sapphire (aluminum(III) oxide), C(O) defect, charge +2; DFT-r2SCAN; average partial charge from Bader analysis of 3 oxygen atoms 2.8 Å away from the defect center -1.67 e; average partial charge from Bader analysis of 2 oxygen atoms 2.9 Å away from the defect center -1.67 e; Bader atomic charge at a single Al site (distance to defect centre: 3.0 Å) 2.51 e; Bader atomic charge at a single O site (distance to defect centre: 3.2 Å) -1.67 e; Bader atomic charge at a single O site (distance to defect centre: 3.7 Å) -1.68 e; Bader atomic charge at a single O site (distance to defect centre: 4.3 Å) -1.67 e